Simulation summary

formula  symmetry  case  theory  remark  result
La3AgN3  P4/mmm  -  vdW-DF-C09  -  volume 18 Å³ per atom
La12Ga3Al  P4/mmm  -  r2SCAN+SOC  -  volume 30 Å³ per atom
Fe2InN  P63/mmc  -  DFT (PBEsol)  -  transverse speed of sound in a polycrystal 3.093 km/s; elastic Debye temperature 454.5 K
Sn4PbSi3  Amm2  -  MACE-MPA-0 (machine-learned potential)  -  volume 30 Å³ per atom
Zr6Ge2N  P-31m  ε_biax = -1% in the (11-20) plane  HISS  -  calculated band gap 0.0 eV
Sr2Cu2Cr2TeS5  Pm  -  DFT (PBEsol)  -  lowest optical phonon at the zone centre (negative if imaginary) 61.81 cm⁻¹
LiNbPt2  P4/mmm  -  r2SCAN meta-GGA  -  volume 14 Å³ per atom
LiNbO3-type ZnGeO3  R3c  -  DFT (PBEsol)  -  volume 10 Å³ per atom
Y3AuIn5  P-62m  -  HSE06 hybrid DFT  -  density of states within about 0.2 eV of the Fermi level 0.383 states/eV per atom; shear modulus (Hill average) 37.28 GPa; Young's modulus (Hill average) 94.71 GPa; elastic constant C11 105.1 GPa; elastic constant C12 55.63 GPa; elastic constant C13 44.39 GPa
rhombohedral BiFeO3  -  strained +3.6% in shear between [0001] and [11-20]  r2SCAN+rVV10  -  calculated band gap 1.9 eV
Nb2V3Mo  R-3m  ε_biax = -3% in the (0001) plane  r2SCAN+SOC  -  volume 15 Å³ per atom
primitive-mixed CuAu Cu2ZnSnS4  -  -  HSE06 hybrid DFT  -  calculated band gap 1.0 eV
Rh3Ag2In  P4/mmm  -  r2SCAN meta-GGA  -  magnetic moment 0.3 μB per atom
TaCo2Al3  P4/mmm  -  r2SCAN meta-GGA  -  volume 13 Å³ per atom
AlHf2NbO8  I-4m2  -  r2SCAN meta-GGA  -  volume 12 Å³ per atom
Ni5Al6  Immm  ε_biax = +1% in the (001) plane  vdW-DF-cx  -  density of states within about 0.4 eV of the Fermi level 0.401 states/eV per atom
Cd3Al2Se6  R3  using the Zn3Al2Se6 cell parameters  GW (G0W0 from r2SCAN)  -  calculated smallest direct gap 2.819 eV
KLaAs  Imm2  -  r2SCAN meta-GGA  -  formation energy -0.8 eV per atom
Hf7AlC2N2  Pmm2  at 16 GPa  PET-OMat-S (machine-learned potential)  -  volume 14 Å³ per atom
ScPtNS  P4/mmm  -  r2SCAN meta-GGA  doubtful: two programs disagree under PBEsol  reflectance at 589 nm 52.52 %; extinction coefficient at 589 nm 2.600
Li2TiI6  P-31m  -  CAM-B3LYP  -  calculated band gap 4.5 eV
Ga2Se2Te  I41md  ε_biax = +1.5% in the (001) plane  DFT-LDA  -  hole mass (harmonic mean over directions) 0.369 m_e; energy relative to the unstrained cell 2.513 meV/atom; mean in-plane stress, positive in tension 0.940 GPa
Li2Ge2Se3  C2/m  -  r2SCAN meta-GGA  -  volume 23 Å³ per atom
SrCa2Pt9  R-3m  -  MACE-MPA-0 (machine-learned potential)  -  formation energy -0.7 eV per atom
SrAuO2  Cmmm  -  DFT (PBEsol)  -  density of states within about 0.2 eV of the Fermi level 0.081 states/eV per atom
Ru6CoCu  Pm-3  -  GAM  doubtful: it includes the strain energy of another functional's geometry  formation energy 0.4 eV per atom
Sc2Ag2Cu2InGa  P-4m2  -  DFT-LDA  -  formation energy -0.3 eV per atom
Ti2Pt3S3Se7  P3m1  at 1 GPa  OFR2  -  density of states within about 0.4 eV of the Fermi level 0.267 states/eV per atom
KHCl2  R-3m  using the KHBr2 cell parameters  r2SCAN meta-GGA  -  elastic constant C33 15.60 GPa; elastic constant C44 2.50 GPa; Poisson's ratio (Hill average) 0.196; longitudinal speed of sound in a polycrystal 2.507 km/s; transverse speed of sound in a polycrystal 1.542 km/s; elastic Debye temperature 152.8 K
CoCl3  C2/m  -  QSGW  -  calculated band gap 4.6 eV
Pd6SbTe2  I4mm  ε_biax = +0.5% in the (001) plane  HSE06 hybrid DFT  -  calculated band gap 0.0 eV
HfMoN2  P-6m2  -  DFT (PBEsol)  -  volume 11 Å³ per atom